First-principles data

DFT (r2SCAN) predicts that the cadmium mercury sulfide CdHgS2 (P-4m2) (under +6.75% shear between [110] and [001]) has a lowest zone-center optical phonon frequency (negative if imaginary) of 32.19 1/cm.
WC predicts that the gold bismuth oxide AuBiO2 (P4mm) (remark: doubtful: the average over energy may be far from the value at the Fermi level itself, and can even change the other way) has a DOS within ~0.2 eV of EF of 0.190 states/eV per atom.